When hexagonal TaMo2SnSe6S2 (P-6m2) is calculated with DFT (PBE) (remark: doubtful: it includes the strain energy of another functional's geometry), the energy of mixing from TaMo2SnS8 and TaMo2SnSe8 in the P-6m2 structure is 6.775 meV/atom.